Simulation summary

We ran LDA on rock-salt ZrC (remark: doubtful) and found that its c11 is 522.0 GPa, its VRH Poisson's ratio is 0.211 and its polycrystalline longitudinal elastic wave velocity v_l is 8.404 km/s. Experimentally, ZrC (Fm-3m) has a C11 of 472 GPa (single crystal, 298 K, carbon-deficient, ZrC0.89 to ZrC0.94), a Poisson's ratio of 0.2 (face-centred cubic) and a longitudinal speed of sound of 8.24 km/s (298 K). When NbMoSn2S8 [Pmm2] ((010) in-plane biaxial strain of +2.25%) is calculated with PBE+D3(BJ), the length of lattice vector a is 3.491 Å, the lattice parameter b is 11.47 Å, the c lattice constant is 6.310 Å, the ρ is 4.487 g/cm³, the average nearest-neighbour interatomic distance is 2.480 Å and the shortest Nb–neighbor distance in the first coordination shell is 2.471 Å. When ordered InGa0.5Al0.5S3 [R3] is calculated with PBE, the effective mass of electrons is 0.09 m_0. We ran LDA on HfSiC2 [R3m] (in the TiSiC2 lattice) (remark: doubtful) and found that its effective mass of electrons is 0.47 m_0. When ordered Sn0.125Ge0.875 [Pmm2] is calculated with GFN1-xTB (tight binding), the density of states within about 0.2 eV of the Fermi energy is 0.028 states/eV per atom. When PbCaF4 [R-3m] is calculated with PET-MAD-S 1.6 (machine-learned potential), the frequency of the lowest Γ-point optical mode (negative values denote imaginary frequencies) is 44.89 cm⁻¹. We ran PBEsol on InGa2N3 [C2221] and found that its calculated E_g^dir is 0.759 eV. We ran PBE+D3 on LuS [P63/mmc] and found that its calculated band gap E_g is 0.0 eV.